OFR2 predicts that a neutral Ir vacancy defect (Vac_Ir) in MgIrAgIn (F-43m) (32-atom cell) has an electronic density of states near the Fermi level (within about 0.4 eV) of 0.359 states/eV per atom.
HSE06+D3(BJ) predicts that a free-standing 2D crystal of LuHCl (R-3m) (2 layers) has a theoretical band gap of 0.00 eV.